Computed values

ordered Sn0.2Ge0.8Se0.2Te0.8 (R3m) (-0.75% uniaxial deformation along [0001]) was studied in DFT-PBEsol, where its average Poisson strain equals 0.176 %.
Within DFT-PBE, BrCl5Na6 (Cmmm) is found to have a lattice parameter along the a axis of 5.751 Å, a cell parameter along the b axis of 17.22 Å, a c of 5.747 Å, a calculated density of 2.305 g/cm³, a mean nearest-neighbour distance of 2.838 Å and a shortest bond length from Na to its first coordination sphere of 2.788 Å.
cadmium tin telluride (CdSn3Te4) (P-43m) was studied in SevenNet-l3i5 (machine-learned potential), where its ΔEf equals -0.14 eV per atom.
Within DFT-PBEsol, titanium iridium oxide (TiIrO3) (R3c) (remark: doubtful: it includes the strain energy of another functional's geometry) is found to have a ΔEf of -1.69 eV per atom.
Experiment gives GaSe (phase not stated) a hole mass of 0.5 m_e (density-of-states, approximate value, p-type, Hall constant). Within PBE+D3, gamma-GaSe (R3m) (-1% biaxial strain in the (0001) plane) is found to have a hole effective mass (harmonic mean over directions) of 0.250 m₀, a strain energy of 1.781 meV/atom and a direction-averaged in-plane stress σip (positive for tension) of -1.100 GPa.
gamma-MgH2 (Pbcn) (started as Pca21) was studied in DFT-PBEsol, where its energy difference ΔE vs. the rutile-type polymorph equals -2.12 meV/atom.
ordered Ta0.75Nb0.25Al2 (P3m1) was studied in DFT-PBEsol, where its ΔEf equals -0.21 eV per atom.
zirconium tin selenide (ZrSnSe4) (P2/m) was studied in DFT-r2SCAN, where its Fermi-level density of states equals 0.166 states/eV per atom.